Simulation summary

process PI2(g) + e⁻ → PI(g) + I⁺(g) + 2e⁻ by r2SCAN-D4//ωB97X-D3(BJ) (remark: not checked against measurements) → Eth (thermochemical, 0 K) 12.46 eV
dissociative electron ionisation of an isolated SnOF molecule into SnF⁺, atomic oxygen and 2 outgoing electrons by r2SCAN-D4//ωB97X-D3(BJ) (remark: not checked against measurements) → Eth (thermochemical, 0 K) 10.95 eV